At the DFT-r2SCAN level, Mg1 Ru3 Y1 Zn1 (R3m) shows an elastic shear modulus of 28 GPa and a Young's modulus (Y) of 79 GPa. According to DFT-r2SCAN, orthorhombic MnAl6 has a density of 3.39 g cm⁻³, a decomposition energy (negative if stable) of 16 meV atom⁻¹, a cohesive energy per atom of 3.66 eV per atom and a N(EF) of 0.30 per eV per atom. As measured, it has a density of 3.27 g/cm³ (single crystal, contains slight Zn, Zn0.03Mn0.96Al6).